Computed values

MoNi$_{5}$ (space group P$\bar{6}$2m, hexagonal), at 15 GPa by OFR2 -> density of states within about 0.2 eV of the Fermi level 1.077 states/eV per atom
Li$_{2}$InAlSSe$_{3}$ (space group P1, triclinic) by r²SCAN -> electron effective mass 0.32 m_e
Mg$_{2}$Ga$_{2}$Sn$_{3}$ (space group P$\bar{1}$, triclinic) by r²SCAN (remark: without LO-TO splitting) -> highest zone-center phonon 206 cm-1
wurtzite ZnS (space group P63mc), started as wurtzite by GW (G₀W₀@HSE06) -> calculated smallest direct gap 3.886 eV [observed: band gap 3.91 eV (2H, 2 K, gap at Gamma)]